DFT results

4H-SiC (P63mc) with Be on 2.78% of the C sites (1.3×10²¹ cm⁻³), periodic array of neutral dopants, site beside 4 Si (quasi-cubic), at the undoped r2SCAN lattice, site symmetry 3m, no spin-orbit coupling by TASK on r2SCAN geometries (remark: not checked against measurements; another form is close in energy, and other methods may prefer it) -> CBM shift upon doping, with host-core alignment 0.135 eV, CBM spectral weight 94 %, Be share of the CB edge 1.0 %, difference in conduction band edge energy between spin channels (minority minus majority) 0.061 eV
thallium-doped 4H-SiC (P6_3mc) containing 1.3×10²¹ cm⁻³ of substitutional Tl_Si (2.78% of that sublattice), periodically repeated neutral dopants, h site coordinated by 4 C, r2SCAN lattice constants of the pristine host, site symmetry 3m, no SOC by HSE06 on r2SCAN geometries (remark: not checked against measurements; another form is close in energy, and other methods may prefer it) -> CBM shift upon doping, with host-core alignment 0.106 eV, CBM spectral weight 95 %, Tl share of the CB edge 1.4 %, difference in conduction band edge energy between spin channels (minority minus majority) 0.012 eV